First-principles data

At the r2SCAN with a full core hole level, an O atom (neighbours Zn at 1.95 Å (which has 4 O), In at 2.14 Å (6 O), In at 2.15 Å (5 O), In at 2.47 Å (6 O)) in amorphous In-Zn oxide (In:Zn = 5:1) (defect-free, quenched sample 1, 1 eV broadening, energy scale calibrated to ZnO's measured peak) (remark: such values missed their lab check; a learned potential made the glass) shows an oxygen K-edge photoabsorption onset (defined by σ reaching 0.25 Mb) of 531.45 eV, a center of gravity of the O K-edge absorption from 528 to 548 eV of 538.51 eV, an O K-edge XANES peak energy (peak 1 of 3) of 533.4 eV, an energy of the 2nd of 3 maxima in the oxygen K-edge X-ray absorption spectrum of 536.2 eV and an O K-edge absorption peak energy (3rd of 3 peaks) of 540.3 eV.

At the LAK with a full core hole on r2SCAN geometries level, an O atom (neighbours Ga at 1.86 Å (which has 4 O), In at 2.19 Å (6 O), In at 2.36 Å (6 O), In at 2.54 Å (6 O)) in amorphous oxide with a metal composition of In:Ga:Zn = 3:2:1 (defect-free quenched configuration #8, spectral broadening 1 eV, measured ZnO peak used as the energy calibration standard) (remark: such values missed their lab check; a learned potential made the glass) shows an oxygen K-edge photoabsorption onset (defined by σ reaching 0.25 Mb) of 531.72 eV, a center of gravity of the O K-edge absorption from 528 to 548 eV of 538.17 eV, an O K-edge XANES peak energy (peak 1 of 3) of 533.9 eV, an energy of the 2nd of 3 maxima in the oxygen K-edge X-ray absorption spectrum of 536.5 eV and an O K-edge absorption peak energy (3rd of 3 peaks) of 544.8 eV.

According to r2SCAN with a full core hole, the mean spectrum of 8 random O atoms in a-InGaZnO4 at a low density of 5.53 g/cm³ (defect-free quenched configuration #7, spectral broadening 1 eV, measured ZnO peak used as the energy calibration standard) (remark: such values missed their lab check; a learned potential made the glass) has an oxygen K-edge photoabsorption onset (defined by σ reaching 0.25 Mb) of 531.79 eV, a center of gravity of the O K-edge absorption from 528 to 548 eV of 538.48 eV and an oxygen K-shell absorption peak energy Ep (only peak) of 534.4 eV.

At the r2SCAN with half a core hole level, an O atom (neighbours Ga at 1.86 Å (which has 5 O), Ga at 1.89 Å (3 O), In at 2.11 Å (5 O); 2.44 Å from the defect) at an O vacancy (charge 0; the missing O was bonded to 3 Ga; nearest metals Ga at 1.4 Å, Ga at 1.6 Å, Ga at 2.8 Å, Ga at 3.2 Å and Ga at 3.4 Å) in amorphous ternary oxide containing indium and gallium in a mole ratio of 1 to 5 (broadened by 1 eV, energy scale aligned to the experimental peak of ZnO) (remark: such values missed their lab check; a learned potential made the glass) shows an oxygen K-edge photoabsorption onset (defined by σ reaching 0.25 Mb) of 532.36 eV, a center of gravity of the O K-edge absorption from 528 to 548 eV of 539.21 eV, an O K-edge XANES peak energy (peak 1 of 4) of 534.7 eV, an energy of the 2nd of 4 maxima in the oxygen K-edge X-ray absorption spectrum of 536.5 eV, an O K-edge absorption peak energy (3rd of 4 peaks) of 540.6 eV and an O K-edge XANES peak energy (peak 4 of 4) of 545.4 eV.

According to LAK with a full core hole on r2SCAN geometries, an O atom (neighbours Ga at 1.83 Å (which has 4 O), Ga at 1.97 Å (5 O), In at 2.16 Å (5 O); 3.82 Å from the defect) at an O vacancy (charge 0; the missing O was bonded to 1 Ga and 2 Zn; nearest metals Zn at 1.5 Å, Ga at 1.7 Å, Zn at 1.9 Å, Ga at 3.2 Å and In at 3.6 Å) in amorphous In-Ga-Zn oxide (In:Ga:Zn = 1:4:1) (1 eV broadening, energy scale calibrated to ZnO's measured peak) (remark: such values missed their lab check; a learned potential made the glass; includes a lasting rearrangement of the glass) has an oxygen K-edge photoabsorption onset (defined by σ reaching 0.25 Mb) of 532.18 eV, a center of gravity of the O K-edge absorption from 528 to 548 eV of 538.57 eV, an O K-edge XANES peak energy (peak 1 of 2) of 534.7 eV and an energy of the 2nd of 2 maxima in the oxygen K-edge X-ray absorption spectrum of 538.9 eV.

At the LAK with a full core hole on r2SCAN geometries level, an O atom (neighbours Ga at 1.79 Å (which has 4 O), Ga at 1.86 Å (5 O), Ga at 1.95 Å (5 O)) in amorphous Ga2O3 (defect-free, quenched sample 8, 1 eV broadening, energy scale calibrated to ZnO's measured peak) (remark: such values missed their lab check; a learned potential made the glass) shows an oxygen K-edge photoabsorption onset (defined by σ reaching 0.25 Mb) of 532.87 eV, a center of gravity of the O K-edge absorption from 528 to 548 eV of 538.98 eV, an O K-edge XANES peak energy (peak 1 of 3) of 534.5 eV, an energy of the 2nd of 3 maxima in the oxygen K-edge X-ray absorption spectrum of 536.2 eV and an O K-edge absorption peak energy (3rd of 3 peaks) of 540.5 eV.

According to r2SCAN with a full core hole, an O atom (neighbours Zn at 1.90 Å (which has 4 O), Ga at 2.06 Å (5 O), In at 2.15 Å (6 O), In at 2.33 Å (6 O)) in amorphous In-Ga-Zn oxide (In:Ga:Zn = 2:3:1) (defect-free, quenched sample 6, rearranged to a lower form, 1 eV broadening, energy scale calibrated to ZnO's measured peak) (remark: such values missed their lab check; a learned potential made the glass) has an oxygen K-edge photoabsorption onset (defined by σ reaching 0.25 Mb) of 532.11 eV, a center of gravity of the O K-edge absorption from 528 to 548 eV of 538.00 eV, an O K-edge XANES peak energy (peak 1 of 3) of 533.7 eV, an energy of the 2nd of 3 maxima in the oxygen K-edge X-ray absorption spectrum of 538.2 eV and an O K-edge absorption peak energy (3rd of 3 peaks) of 543.1 eV.

At the r2SCAN with a full core hole level, an O atom (of a hydroxyl; neighbours In at 2.13 Å (which has 6 O), In at 2.19 Å (5 O), In at 2.30 Å (6 O); H at 1.000 Å; 1.0 Å from the defect) at interstitial H (charge +1; as a hydroxyl; nearest metals Ga at 2.5 Å, In at 2.6 Å, In at 2.6 Å, In at 2.9 Å and In at 2.9 Å) in amorphous In-Ga oxide (In:Ga = 1:2) (1 eV broadening, energy scale calibrated to ZnO's measured peak) (remark: such values missed their lab check; a learned potential made the glass; includes a lasting rearrangement of the glass) shows an oxygen K-edge photoabsorption onset (defined by σ reaching 0.25 Mb) of 533.15 eV, a center of gravity of the O K-edge absorption from 528 to 548 eV of 539.69 eV, an O K-edge XANES peak energy (peak 1 of 3) of 534.3 eV, an energy of the 2nd of 3 maxima in the oxygen K-edge X-ray absorption spectrum of 539.5 eV and an O K-edge absorption peak energy (3rd of 3 peaks) of 544.3 eV.

According to LAK with a full core hole on r2SCAN geometries, a random O atom in amorphous oxide with a metal composition of In:Ga:Zn = 4:2:3 (pristine structure) (remark: such values missed their lab check; a learned potential made the glass) has an onset energy E_onset of the O K absorption edge at 0.25 Mb (average of 48 site values, 1 eV broadening, calibrated against the measured ZnO peak) of 531.85 eV, a 48-site minimum of the O K-shell photoabsorption threshold Eth (0.25 Mb crossing, 1 eV smearing, calibrated to the experimental ZnO peak position) of 531.07 eV, an O K-edge XANES onset energy (maximum across 48 sites, 0.25 Mb cross-section criterion, 1 eV broadening, energy scale aligned with the measured ZnO peak) of 532.85 eV, an O K-edge onset std. dev. (1σ, 48 sites) of 0.49 eV and a mean O K-edge leading-edge position at 0.25 Mb for the 4 sites with 2 In and 1 Ga in the first coordination shell (1 eV broadening, calibrated to the experimental ZnO peak position) of 531.76 eV.

According to LAK with a full core hole on r2SCAN geometries, an O atom (neighbours Zn at 1.89 Å (which has 4 O), Zn at 1.89 Å (4 O), In at 2.06 Å (5 O)) in amorphous oxide with a metal composition of In:Ga:Zn = 2:1:1 (defect-free quenched configuration #7, spectral broadening 1 eV, measured ZnO peak used as the energy calibration standard) (remark: such values missed their lab check; a learned potential made the glass) has an oxygen K-edge photoabsorption onset (defined by σ reaching 0.25 Mb) of 531.56 eV, a center of gravity of the O K-edge absorption from 528 to 548 eV of 538.57 eV, an O K-edge XANES peak energy (peak 1 of 3) of 534.7 eV, an energy of the 2nd of 3 maxima in the oxygen K-edge X-ray absorption spectrum of 537.6 eV and an O K-edge absorption peak energy (3rd of 3 peaks) of 540.1 eV.

At the LAK with a full core hole on r2SCAN geometries level, an O atom (neighbours Ga at 1.91 Å (which has 5 O), Zn at 1.96 Å (4 O), Zn at 1.97 Å (4 O), Zn at 2.29 Å (4 O)) in amorphous Ga-Zn oxide (Ga:Zn = 1:1) (defect-free, quenched sample 3, 1 eV broadening, energy scale calibrated to ZnO's measured peak) (remark: such values missed their lab check; a learned potential made the glass) shows an oxygen K-edge photoabsorption onset (defined by σ reaching 0.25 Mb) of 532.25 eV, a center of gravity of the O K-edge absorption from 528 to 548 eV of 538.47 eV and an oxygen K-shell absorption peak energy Ep (only peak) of 534.6 eV.

At the LAK with a full core hole on r2SCAN geometries level, an O atom (neighbours Ga at 1.87 Å (which has 4 O), Zn at 1.93 Å (4 O), Zn at 2.00 Å (5 O), Zn at 2.01 Å (4 O)) in amorphous ternary oxide containing gallium and zinc in a mole ratio of 1 to 2 (defect-free quenched configuration #2, spectral broadening 1 eV, measured ZnO peak used as the energy calibration standard) (remark: such values missed their lab check; a learned potential made the glass) shows an oxygen K-edge photoabsorption onset (defined by σ reaching 0.25 Mb) of 532.80 eV, a center of gravity of the O K-edge absorption from 528 to 548 eV of 538.80 eV, an O K-edge XANES peak energy (peak 1 of 2) of 534.6 eV and an energy of the 2nd of 2 maxima in the oxygen K-edge X-ray absorption spectrum of 537.3 eV.